Computed values

tetragonal Nb2Re (I4/mmm, tetragonal) / r²SCAN / net magnetization 0.00 Bohr magnetons per atom